Simulation summary

alpha-MnSO₄ / PBEsol+DMFT at 600 K with no U on the anions, paramagnetic, at long wavelengths / long-wavelength refractive index from DMFT: 1.71
GdNiO₃ (Pnma), double counting: following, bands: r2scan, kelvin: 600, wavelength: 633 / r2SCAN+DMFT at 600 K with no U on the anions, paramagnetic, at long wavelengths / long-wavelength refractive index from DMFT: 4.11